Crystal	Space group	System	Method	Surface formation energy [J/m²]
LiPd<sub>2</sub>Sn	Fm-3m, cubic	(1 1 1) surface	DFT (r2SCAN)	1.03
InAl<sub>4</sub>Bi<sub>2</sub>Sb<sub>3</sub>	I-4m2, tetragonal	(0 0 1) surface	r²SCAN+rVV10	0.56
NaBi2SbO6	Pa-3	(201) surface	r²SCAN+U	1.03
WS<sub>2</sub>	R3m, rhombohedral	(0001) surface	r²SCAN+rVV10	0.19